Computed values

clean (2×2)-reconstructed AlN(0001) with aluminum adatoms, neutral B atom on Al's site, 1.00 nm² simulation cell by RPBE//r2SCAN+rVV10 (remark: r2SCAN+rVV10 missed its lab check) → segregation energy from the fifth atomic layer to an adatom's place (negative if favourable) -1.21 eV, segregation energy from the fifth atomic layer to the top atomic layer (a site that bears an adatom) (negative if favourable) -0.61 eV, segregation energy from the fifth atomic layer to the top atomic layer (a threefold site) (negative if favourable) -0.96 eV, segregation energy from the fifth atomic layer to the third atomic layer (negative if favourable) -0.14 eV